Si(111), with one H on each top Si atom, etch step (*Si)SiH(OH)2 + HCl(g) → *SiH + SiHCl(OH)2(g) (HCl breaking the last Si-Si back bond), 1.15 nm² cell by transition-state theory on HSE06-D3(BJ)//r2SCAN+rVV10 with a ωB97M-V cluster correction (remark: r2SCAN+rVV10 missed its lab check on barriers) → log₁₀ of the barrier-crossing rate (s⁻¹ per free site) from the gas phase at 25 °C and 1 Torr -18.0, log₁₀ of the barrier-crossing rate (s⁻¹ per free site) from the gas phase at 250 °C and 1 Torr -9.5, log₁₀ of the barrier-crossing rate (s⁻¹ per free site) from the gas phase at 600 °C and 1 Torr -4.8, log10(k/s⁻¹) for barrier crossing from the adsorbed state at 25 °C -12.4, log10(k/s⁻¹) for barrier crossing from the adsorbed state at 250 °C -2.3
hydroxylated α-cristobalite SiO2(101) with 4.9 single silanols per nm², reaction Hf-O-H* + ZnEt2 → Hf-O-ZnEt* + C2H6 (next cycle's ligand exchange; following O-H* + HfCl4 → O-HfCl3* + HCl and then O-HfCl3* + H2O → O-HfCl2(OH)* + HCl and then O-HfCl2(OH)* + H2O → O-HfCl(OH)2* + HCl and then O-HfCl(OH)2* + H2O → O-Hf(OH)3* + HCl; the grafted Hf is bonded to one O and one OH of the surface), 1.63 nm² surface cell by transition-state theory on rev-vdW-DF2//r2SCAN+rVV10 (remark: r2SCAN+rVV10 missed its lab check on barriers) → log10 r (r in s⁻¹ per free site), from the gas phase at 1 Torr and 100 °C -1.6, log10 r (r in s⁻¹ per free site), from the gas phase at 1 Torr and 200 °C -1.1, log10 r (r in s⁻¹ per free site), from the gas phase at 1 Torr and 300 °C -0.8, log10 r (r in s⁻¹ per free site), from the gas phase at 1 Torr and 400 °C -0.6, log10(k/s⁻¹) from the adsorbed state at 100 °C 4.4, log10(k/s⁻¹) from the adsorbed state at 200 °C 6.2